DFT results

Formula	System	Theory	Shortest carbon-rhodium distance [Å]	Bader partial charge on the C solute [e]	GB expansion along the plane normal, referenced to the clean GB [Å]
C at the Σ = 9 (221)[1-10] symmetric tilt grain boundary in fcc Rh	interstitial site, solute coverage 1.15 atoms/nm²	r2SCAN	1.98	-0.51	0.05